Task: estimate the B3LYP-D4/C-PCM with no outer waters result for [Ru(C$_{6}$H$_{5}$O$_{7}$)(OH)(H$_{2}$O)$_{2}$]⁰(aq) (octahedral, triplet, ligand bound by 1 alcohol O and 2 carboxyl O, protonated at carboxyl O; ligand, in any protonation state: citrate).
Answer: bond length from Ru to the ligand's alcohol O 1.894 Å, minimum Ru–O_carboxyl bond distance 1.969 Å, length of the longest ruthenium–carboxyl oxygen bond 2.027 Å, length of the Ru–O(H) bond 1.915 Å, shortest Ru–O(aqua) bond length 2.110 Å and largest Ru–O$_{w}$ bond distance 2.125 Å